Simulation summary

Compound  Symmetry  Functional  Result
In2AlGaO6  Pm  PBE+D3(BJ)  effective mass of electrons 0.22 m0
β-tin-type InSb  -  PBE  DOS(E_F) 0.426 states/eV per atom; ⟨v_F⟩ 11.51 10⁵ m/s